Compound; Case; Theory; Remark; Formation energy with Fermi level at valence band top (charge +4) [eV]; Formation energy with Fermi level at valence band top (charge +3) [eV]; Formation energy with Fermi level at valence band top (charge +2) [eV]; Formation energy with Fermi level at valence band top (charge +1) [eV]; Formation energy with Fermi level at valence band top (charge 0) [eV]; Formation energy with Fermi level at valence band top (charge -1) [eV]
B-tantalum pentoxide; Ir atom occupying a Ta lattice site (Ir(Ta)), at the chemical-potential limit giving the lowest formation energy, Δμ(Ir) = -0.66 eV, Δμ(Ta) = -8.07 eV (elemental references); r²SCAN with HSE06 band edges; not checked against measurements; -2.33; -1.91; -1.18; -0.18; 1.65; 3.98